Calculated properties

## the gas-phase reaction Li(thd) → Li + thd, thd: 2,2,6,6-tetramethyl-3,5-heptanedionato
a collision-limit estimate on r2SCAN-D4//PBE0-D3(BJ) results
remark: not checked against measurements
log10 of an upper bound on the high-pressure rate constant in s⁻¹ (200 °C): -34.2
log10 of an upper bound on the high-pressure rate constant in s⁻¹ (300 °C): -25.1
log10 of an upper bound on the high-pressure rate constant in s⁻¹ (400 °C): -18.7

## gas-phase reaction WOCl4(OMe2) → WOCl4 + Me2O
a collision-limit estimate on ωB97M-V//PBE0-D3(BJ) results
remark: not checked against measurements
log10 of an upper bound on the high-pressure rate constant in s⁻¹ (200 °C): 10.3
log10 of an upper bound on the high-pressure rate constant in s⁻¹ (300 °C): 11.6
log10 of an upper bound on the high-pressure rate constant in s⁻¹ (400 °C): 12.5

## gas-phase reaction GeCl2(PMe3) → GeCl2 + PMe3
a collision-limit estimate on CCSD(T)//PBE0-D3(BJ) results
remark: not checked against measurements
log10 of an upper bound on the high-pressure rate constant in s⁻¹ (200 °C): 6.7
log10 of an upper bound on the high-pressure rate constant in s⁻¹ (300 °C): 8.7
log10 of an upper bound on the high-pressure rate constant in s⁻¹ (400 °C): 10.1

## the gas-phase reaction BBr3(NCMe) → BBr3 + MeCN, NCMe: acetonitrile
a collision-limit estimate on r2SCAN-D4//PBE0-D3(BJ) results
remark: not checked against measurements; at the collision or kT/h limit
log10 of an upper bound on the high-pressure rate constant in s⁻¹ (300 °C): 13.1

## gas-phase reaction CrF2 → CrF + F
a collision-limit estimate on CCSD(T)//PBE0-D3(BJ) results
remark: not checked against measurements; a large T1 diagnostic
log10 of an upper bound on the high-pressure rate constant in s⁻¹ (200 °C): -40.3
log10 of an upper bound on the high-pressure rate constant in s⁻¹ (300 °C): -30.5
log10 of an upper bound on the high-pressure rate constant in s⁻¹ (400 °C): -23.6

## gas-phase reaction BMe2(SMe) → BMe2 + SMe
a collision-limit estimate on PBE0-D3(BJ) results
remark: not checked against measurements
log10 of an upper bound on the high-pressure rate constant in s⁻¹ (200 °C): -28.8
log10 of an upper bound on the high-pressure rate constant in s⁻¹ (300 °C): -20.5
log10 of an upper bound on the high-pressure rate constant in s⁻¹ (400 °C): -14.6

## gas-phase reaction TaF5(NMe3) → TaF5 + NMe3
a collision-limit estimate on r2SCAN-D4//PBE0-D3(BJ) results
remark: not checked against measurements
log10 of an upper bound on the high-pressure rate constant in s⁻¹ (200 °C): 3.6
log10 of an upper bound on the high-pressure rate constant in s⁻¹ (300 °C): 6.0
log10 of an upper bound on the high-pressure rate constant in s⁻¹ (400 °C): 7.8

## the gas-phase reaction Ga(allyl)Cl2 → GaCl2 + allyl
a collision-limit estimate on ωB97M-V//PBE0-D3(BJ) results
remark: not checked against measurements
log10 of an upper bound on the high-pressure rate constant in s⁻¹ (200 °C): -8.4
log10 of an upper bound on the high-pressure rate constant in s⁻¹ (300 °C): -3.7
log10 of an upper bound on the high-pressure rate constant in s⁻¹ (400 °C): -0.4